[DFT (r2SCAN)] NaSr₇Ru₂O₁₂ (R32): bulk elastic modulus = 105 GPa